Relaxed structures from a DFT study of N on P's site at the P core of the 30° Shockley partial in InP (F-43m)

They can include metastable forms and reference structures, such as a clean host or a free molecule. Learned potentials proposed many of the starting structures, and made any amorphous part.

The defect in the dipole's cell (In288NP287, charge -2), relaxed in r2SCAN:
576
Lattice="22.3452 -20.4671 0.9988 21.172 20.4671 -0.9253 0 0 16.707" pbc="T T T"
P 13.013 9.79 -0.408
In 27.552 7.233 -0.257
P 27.523 9.789 -0.256
In 15.439 10.63 -0.277
In 29.915 10.682 -0.344
P 17.888 6.377 -0.231
P 25.146 6.377 -0.197
In 20.305 7.222 -0.195
P 20.289 9.78 -0.208
In 22.704 10.635 -0.203
P 15.472 13.193 -0.25
P 22.717 13.191 -0.161
In 17.898 14.042 -0.171
In 25.129 14.057 -0.198
In 25.214 3.821 -0.138
P 17.973 16.6 -0.075
P 25.171 16.607 -0.109
In 20.402 17.467 -0.053
P 13.304 -0.445 0.049
In 22.926 0.412 0.018
In 27.994 -2.982 0.232
In 13.462 -2.98 0.272
P 30.531 -7.235 0.39
In 11.145 -6.392 0.45
P 11.101 -3.871 0.429
P 32.976 -3.743 0.367
In 32.95 -6.326 0.482
P 8.743 -7.249 0.623
In 6.397 -2.947 0.754
In 35.419 -2.929 0.849
P 6.569 -0.405 0.892
In 4.203 0.428 0.953
P 42.965 -0.442 1.106
In 40.575 0.423 1.172
P 35.62 -0.396 1.282
P 4.443 2.983 1.25
In 6.919 3.752 1.317
P 6.943 6.338 1.425
In 35.927 3.889 1.518
P 35.97 6.44 1.556
In 9.368 7.19 1.615
P 11.883 2.917 1.735
P 33.521 3.127 1.688
In 31.146 7.302 1.7
P 31.129 9.846 1.727
In 11.797 10.666 1.662
P 9.799 -0.56 1.813
In 14.277 3.811 1.847
P 14.246 6.378 1.763
P 28.764 6.391 1.825
In 16.665 7.223 1.848
P 16.658 9.785 1.822
In 26.314 10.634 1.839
P 19.169 2.971 1.945
In 28.824 3.831 1.886
P 21.521 6.371 1.9
In 23.932 7.222 1.891
P 23.905 9.777 1.883
In 19.078 10.633 1.879
P 19.101 13.192 1.92
P 26.309 13.184 1.881
In 21.52 14.05 1.935
P 31.263 -0.455 1.976
P 26.425 2.97 1.954
In 21.581 3.814 1.963
P 21.583 16.607 2.032
In 24.002 17.48 1.997
P 16.878 -0.425 2.128
P 24.169 -0.445 2.101
In 12.074 0.362 2.15
In 19.285 0.417 2.103
In 26.569 0.415 2.066
P 19.537 -17.484 2.299
In 21.95 -16.626 2.254
P 22.013 -14.065 2.338
In 24.433 -13.22 2.344
P 19.581 -7.238 2.348
In 21.992 -6.395 2.334
P 21.923 -3.839 2.253
In 17.059 -2.974 2.277
In 24.336 -2.997 2.264
In 33.508 0.66 2.332
In 17.202 -13.19 2.396
P 24.45 -10.658 2.372
P 17.201 -10.637 2.419
In 19.61 -9.793 2.372
In 26.874 -9.821 2.418
P 26.859 -7.258 2.383
In 14.731 -6.378 2.429
P 14.668 -3.828 2.371
P 29.232 -3.842 2.353
In 31.652 -2.953 2.391
In 12.361 -9.766 2.543
In 29.28 -6.402 2.458
In 9.923 -2.952 2.53
P 31.731 -10.694 2.561
P 12.326 -7.214 2.559
P 34.166 -7.221 2.598
In 7.537 -6.414 2.725
In 36.601 -6.401 2.826
P 7.554 -3.883 2.806
P 36.662 -3.84 2.92
In 39.112 -3.01 3.019
In 7.862 0.394 3.043
P 3.025 -0.428 3.07
In 0.63 0.427 3.149
P 39.372 -0.46 3.241
In 36.982 0.374 3.352
P 8.114 2.941 3.457
P 37.101 2.959 3.57
P 10.585 6.309 3.733
In 34.77 7.287 3.654
In 10.572 3.715 3.751
In 32.38 3.991 3.803
P 32.344 6.519 3.792
In 12.998 7.208 3.83
P 13.009 9.786 3.771
In 29.926 10.664 3.833
P 17.888 6.372 3.949
In 27.554 7.238 3.916
P 27.524 9.791 3.919
In 15.433 10.635 3.9
P 15.461 13.2 3.928
P 15.524 2.966 3.967
P 30.035 2.968 3.961
In 17.941 3.812 4.023
In 25.21 3.82 4.034
P 25.149 6.376 3.976
In 20.305 7.219 3.984
P 20.288 9.778 3.97
In 22.702 10.633 3.975
P 22.715 13.19 4.017
In 17.888 14.043 4.01
In 25.127 14.052 3.982
In 30.12 0.388 4.103
P 22.808 2.966 4.058
P 17.952 16.601 4.114
P 25.176 16.609 4.074
In 20.378 17.468 4.127
P 27.729 -0.454 4.192
P 20.554 -0.438 4.178
In 15.643 0.413 4.219
In 22.952 0.412 4.173
P 23.147 -17.478 4.338
In 25.578 -16.627 4.336
In 20.702 -2.99 4.331
P 13.226 -0.433 4.343
In 18.323 -16.631 4.396
P 25.64 -14.064 4.436
In 20.803 -13.213 4.43
P 23.209 -7.248 4.43
In 18.366 -6.391 4.435
P 25.563 -3.852 4.371
P 18.302 -3.838 4.354
In 27.981 -2.997 4.415
P 18.392 -14.067 4.47
In 28.074 -13.236 4.496
P 20.815 -10.652 4.458
P 28.098 -10.664 4.517
In 15.995 -9.791 4.515
In 23.231 -9.807 4.456
P 15.965 -7.242 4.495
In 25.629 -6.41 4.459
P 32.991 -3.73 4.541
In 13.456 -2.978 4.462
P 13.59 -10.636 4.597
In 30.523 -9.804 4.628
P 30.535 -7.227 4.566
In 11.116 -6.35 4.662
In 32.955 -6.316 4.657
P 11.051 -3.783 4.685
P 8.734 -7.259 4.801
In 6.423 -3.009 4.926
In 35.459 -2.97 5.02
P 6.641 -0.451 5.123
In 33.593 0.655 5.13
In 4.243 0.43 5.173
P 42.904 -0.439 5.284
In 40.511 0.425 5.368
P 4.435 2.988 5.434
P 35.839 -0.47 5.484
In 6.876 3.831 5.508
P 6.929 6.393 5.61
In 35.953 3.899 5.673
P 35.976 6.449 5.73
In 9.367 7.201 5.79
In 11.797 10.672 5.838
P 11.833 2.881 5.928
P 33.565 3.106 5.861
P 14.228 6.354 5.943
In 31.139 7.298 5.901
P 31.128 9.837 5.912
In 14.262 3.782 6.027
In 28.811 3.83 6.028
P 28.756 6.388 5.999
In 16.652 7.21 6.023
P 16.649 9.774 5.996
In 26.313 10.625 6.018
P 19.189 2.973 6.122
P 26.414 2.967 6.127
In 21.597 3.818 6.14
P 21.527 6.374 6.077
In 23.938 7.221 6.066
P 23.905 9.775 6.06
In 19.071 10.624 6.055
P 19.096 13.183 6.094
P 26.302 13.175 6.063
In 21.512 14.044 6.111
P 31.467 -0.382 6.179
P 21.57 16.601 6.202
In 23.983 17.476 6.172
P 24.139 -0.45 6.287
P 16.973 -0.44 6.263
In 19.359 0.42 6.257
In 26.529 0.412 6.264
In 21.935 -16.622 6.43
P 21.92 -3.842 6.433
In 17.096 -2.991 6.439
In 24.332 -3.001 6.444
P 19.519 -17.481 6.475
P 22.007 -14.061 6.514
In 24.427 -13.21 6.522
P 24.45 -10.649 6.549
P 19.579 -7.239 6.528
In 21.99 -6.397 6.513
P 14.711 -3.864 6.511
P 29.258 -3.818 6.527
In 12.092 0.381 6.527
In 17.209 -13.189 6.57
P 17.202 -10.636 6.599
In 19.611 -9.794 6.551
In 26.876 -9.812 6.597
P 26.868 -7.246 6.56
In 14.756 -6.413 6.591
In 29.291 -6.383 6.634
In 31.681 -2.908 6.567
P 31.731 -10.686 6.738
In 12.377 -9.826 6.696
P 12.362 -7.286 6.685
P 34.163 -7.218 6.776
In 7.535 -6.448 6.911
In 9.93 -3.104 6.903
In 36.599 -6.402 7.016
P 7.528 -3.908 7.014
P 36.65 -3.844 7.127
In 39.091 -2.992 7.208
P 2.979 -0.43 7.228
In 0.596 0.433 7.3
In 7.662 0.438 7.301
P 39.318 -0.439 7.459
In 36.925 0.455 7.603
P 8.086 2.962 7.614
P 9.925 -0.635 7.745
P 37.1 3.012 7.759
In 34.763 7.276 7.837
P 10.575 6.315 7.909
P 13.006 9.786 7.947
In 10.563 3.726 7.955
In 32.363 3.903 7.953
P 32.352 6.455 7.962
In 12.993 7.208 8.009
In 29.913 10.646 8.015
P 15.552 2.97 8.137
P 29.996 2.999 8.128
P 17.894 6.384 8.123
In 27.55 7.22 8.098
P 20.287 9.781 8.147
P 27.516 9.774 8.098
In 15.434 10.627 8.078
P 15.468 13.19 8.105
In 30.171 0.451 8.208
P 22.811 2.965 8.241
In 17.961 3.829 8.193
In 25.216 3.817 8.216
P 25.144 6.372 8.157
In 20.311 7.224 8.16
In 22.701 10.63 8.153
P 22.704 13.185 8.195
In 17.893 14.04 8.185
In 25.114 14.04 8.163
P 27.776 -0.438 8.339
P 17.963 16.598 8.28
P 25.135 16.591 8.25
In 20.388 17.468 8.308
P 20.541 -0.436 8.381
In 15.851 0.431 8.366
In 22.94 0.41 8.369
P 23.133 -17.476 8.513
In 25.56 -16.619 8.519
P 18.302 -3.838 8.54
P 25.573 -3.845 8.548
In 20.703 -2.988 8.512
P 13.518 -0.491 8.455
In 18.335 -16.619 8.583
P 25.632 -14.058 8.613
In 20.806 -13.209 8.611
P 20.819 -10.648 8.637
In 23.235 -9.804 8.637
P 23.214 -7.244 8.608
In 18.364 -6.393 8.617
In 25.634 -6.405 8.637
In 13.549 -3.044 8.624
In 27.992 -2.983 8.584
P 18.395 -14.058 8.652
In 28.063 -13.225 8.695
P 28.093 -10.657 8.702
In 15.987 -9.8 8.696
P 15.961 -7.248 8.683
P 30.53 -7.228 8.745
P 32.976 -3.741 8.721
P 13.578 -10.64 8.791
In 30.52 -9.805 8.807
In 11.182 -6.567 8.825
In 32.951 -6.322 8.836
P 11.229 -4.058 8.829
P 8.742 -7.286 8.98
In 6.36 -3.007 9.115
In 35.419 -2.926 9.203
P 6.403 -0.452 9.303
In 4.071 0.455 9.378
P 42.951 -0.441 9.475
In 40.564 0.424 9.531
P 35.622 -0.393 9.633
P 4.41 2.996 9.614
In 6.872 3.806 9.706
P 6.925 6.373 9.795
In 35.928 3.888 9.874
P 35.969 6.439 9.914
P 9.978 -0.65 9.993
P 33.521 3.127 10.043
In 9.363 7.195 9.975
In 11.795 10.666 10.018
P 11.889 2.908 10.078
P 14.243 6.375 10.115
In 31.146 7.291 10.058
P 31.131 9.834 10.089
In 14.293 3.811 10.195
In 28.824 3.827 10.242
P 28.762 6.386 10.182
In 16.665 7.222 10.202
In 23.937 7.225 10.246
P 16.656 9.783 10.177
P 23.908 9.78 10.238
In 19.076 10.631 10.235
In 26.318 10.633 10.194
P 26.316 13.184 10.233
P 31.261 -0.454 10.33
P 19.183 2.974 10.302
P 26.425 2.968 10.31
In 21.592 3.82 10.318
P 21.526 6.376 10.255
P 19.097 13.19 10.275
In 21.515 14.046 10.295
In 26.569 0.413 10.423
P 21.571 16.603 10.388
In 23.987 17.475 10.367
P 16.956 -0.432 10.513
P 24.169 -0.445 10.461
In 12.255 0.383 10.472
In 19.346 0.422 10.473
In 21.941 -16.622 10.617
P 21.925 -3.839 10.612
In 17.107 -2.984 10.632
In 24.338 -2.997 10.62
P 19.529 -17.482 10.657
P 22.008 -14.062 10.695
In 24.429 -13.217 10.71
P 24.447 -10.655 10.731
In 19.609 -9.794 10.728
P 26.857 -7.257 10.742
P 19.582 -7.239 10.707
In 21.993 -6.395 10.69
P 14.728 -3.864 10.726
P 29.23 -3.841 10.707
In 31.65 -2.952 10.745
In 33.508 0.66 10.685
In 17.202 -13.192 10.752
P 17.2 -10.638 10.779
In 26.872 -9.821 10.787
In 14.757 -6.413 10.784
In 29.278 -6.4 10.814
In 9.989 -3.111 10.831
P 31.728 -10.691 10.916
In 12.379 -9.824 10.912
P 12.366 -7.285 10.943
P 34.164 -7.222 10.953
In 7.547 -6.422 11.08
P 7.574 -3.882 11.149
In 36.599 -6.402 11.182
P 36.659 -3.841 11.274
In 7.835 0.358 11.278
In 39.108 -3.01 11.377
P 2.979 -0.437 11.486
In 0.598 0.431 11.531
P 39.367 -0.46 11.6
In 36.978 0.374 11.708
P 8.149 2.893 11.758
P 37.098 2.959 11.927
In 34.773 7.28 12.021
In 10.598 3.704 12.125
P 10.585 6.299 12.078
P 13.008 9.78 12.124
In 32.38 3.99 12.16
P 32.345 6.517 12.151
In 12.997 7.2 12.188
In 29.927 10.678 12.19
P 15.526 2.965 12.317
P 30.035 2.968 12.317
P 17.889 6.373 12.302
P 25.152 6.381 12.332
In 20.306 7.222 12.339
In 27.556 7.244 12.272
P 20.292 9.78 12.323
P 27.528 9.798 12.275
In 15.431 10.631 12.256
In 22.707 10.637 12.331
P 15.459 13.197 12.282
In 25.14 14.06 12.339
P 22.811 2.969 12.415
In 17.943 3.814 12.375
In 25.213 3.824 12.39
P 22.726 13.194 12.37
In 17.886 14.04 12.367
P 25.204 16.613 12.416
P 27.729 -0.453 12.549
In 22.96 0.416 12.54
In 30.119 0.388 12.458
P 17.95 16.598 12.47
In 20.376 17.464 12.488
P 20.565 -0.436 12.562
In 15.664 0.414 12.564
P 23.141 -17.476 12.7
In 25.575 -16.629 12.722
P 25.562 -3.851 12.73
P 18.31 -3.837 12.729
In 20.709 -2.988 12.695
P 13.262 -0.445 12.663
In 18.319 -16.629 12.755
P 18.389 -14.065 12.829
P 25.638 -14.066 12.8
In 20.8 -13.211 12.789
P 20.813 -10.65 12.816
In 23.229 -9.805 12.815
P 23.207 -7.246 12.788
In 18.37 -6.39 12.797
In 25.627 -6.408 12.818
In 13.482 -2.991 12.78
In 27.98 -2.997 12.771
In 28.076 -13.251 12.893
P 28.099 -10.676 12.885
In 15.997 -9.791 12.879
P 15.97 -7.242 12.87
P 30.533 -7.23 12.921
P 32.989 -3.732 12.895
P 13.596 -10.645 12.982
In 30.521 -9.807 12.987
In 11.133 -6.359 13.006
In 32.953 -6.318 13.012
P 11.093 -3.805 13.003
P 8.743 -7.244 13.159
In 6.446 -2.959 13.278
In 35.457 -2.971 13.375
P 6.77 -0.434 13.475
In 4.353 0.398 13.522
In 33.592 0.653 13.484
P 42.887 -0.444 13.66
In 40.501 0.426 13.732
P 35.837 -0.472 13.84
P 4.47 2.965 13.786
In 6.947 3.708 13.893
In 35.952 3.898 14.033
P 6.954 6.306 13.97
P 35.977 6.447 14.096
In 9.37 7.185 14.144
P 33.564 3.105 14.217
In 11.795 10.665 14.191
P 11.817 2.826 14.268
P 14.223 6.33 14.292
In 31.14 7.31 14.256
P 16.649 9.766 14.349
P 31.129 9.85 14.269
In 14.229 3.746 14.378
In 28.813 3.836 14.383
P 21.53 6.378 14.431
P 28.758 6.395 14.354
In 16.643 7.199 14.376
In 23.942 7.232 14.42
P 23.918 9.789 14.414
In 19.07 10.621 14.409
In 26.328 10.655 14.372
P 19.101 13.181 14.446
P 26.339 13.209 14.414
P 31.467 -0.383 14.533
P 19.182 2.975 14.478
P 26.416 2.97 14.483
In 21.593 3.821 14.495
In 21.519 14.044 14.464
In 24.009 17.476 14.518
P 16.932 -0.431 14.641
In 19.326 0.421 14.624
In 26.532 0.415 14.622
P 21.589 16.601 14.552
P 24.142 -0.447 14.652
In 11.796 0.241 14.715
P 19.518 -17.481 14.832
In 21.934 -16.622 14.792
P 21.92 -3.84 14.798
In 17.071 -2.983 14.799
In 24.331 -2.998 14.802
N 9.923 -0.684 14.779
P 22.006 -14.061 14.871
In 17.208 -13.186 14.93
In 24.426 -13.212 14.884
P 24.45 -10.65 14.905
In 19.61 -9.791 14.909
P 19.578 -7.236 14.891
P 26.868 -7.248 14.916
In 21.989 -6.395 14.872
P 14.682 -3.834 14.885
P 29.258 -3.82 14.881
In 31.68 -2.909 14.921
P 17.202 -10.633 14.963
In 26.877 -9.814 14.958
In 14.744 -6.381 14.951
In 29.291 -6.385 14.989
P 31.731 -10.699 15.089
In 12.37 -9.79 15.065
P 12.349 -7.246 15.063
P 34.162 -7.223 15.128
In 9.951 -2.76 15.11
In 7.568 -6.355 15.266
In 36.597 -6.405 15.37
P 7.601 -3.815 15.356
P 36.649 -3.846 15.481
In 39.091 -2.995 15.563
P 3.016 -0.434 15.554
In 0.632 0.431 15.646
In 8.252 0.211 15.693
P 39.311 -0.442 15.82
In 36.921 0.453 15.96
P 8.197 2.834 15.987
P 37.101 3.009 16.115
In 34.76 7.293 16.194
In 10.596 3.74 16.301
In 32.364 3.908 16.307
P 10.595 6.325 16.259
P 32.353 6.461 16.315
In 13.007 7.213 16.359
P 15.525 2.966 16.49
P 29.998 3.002 16.481
In 17.936 3.818 16.545
In 30.174 0.453 16.562
P 22.808 2.967 16.594
P 20.523 -0.434 16.739
P 27.781 -0.437 16.693
In 15.676 0.411 16.7
P 23.154 -17.477 16.862
In 18.335 -16.62 16.938
In 25.59 -16.634 16.866
P 18.281 -3.829 16.901
P 25.575 -3.844 16.902
In 20.686 -2.986 16.87
P 18.396 -14.059 17.006
P 25.644 -14.07 16.962
In 28.084 -13.255 17.036
In 20.805 -13.209 16.966
P 28.1 -10.679 17.049
P 20.82 -10.649 16.992
In 23.235 -9.803 16.99
P 15.947 -7.228 17.043
P 23.215 -7.244 16.962
In 18.353 -6.383 16.974
In 25.635 -6.402 16.99
In 15.982 -9.781 17.053
P 13.573 -10.62 17.151
In 30.522 -9.813 17.158
